Computed values

We ran r²SCAN on the Sc–S complex (Sc_Hf–S_O) in monoclinic HfO2 (remark: a level of S_O–Sc_Hf may be missing) and found that its metastable trap level Et − Ev (+4/+3) is 0.09 eV, its metastable trap level Et − Ev (+3/+2) is 1.18 eV, its metastable trap level Et − Ev (+2/+1) is 0.63 eV, its metastable trap level Et − Ev (+1/0) is 1.96 eV and its metastable trap level Et − Ev (0/-1) is 1.15 eV. When B on Si's site next to Si on Hf's site in HfSiO4 (I41/amd) is calculated with HSE, the metastable trap level Et − Ev (+1/0) is 0.48 eV and the metastable trap depth Ec − Et (+1/0) is 6.76 eV.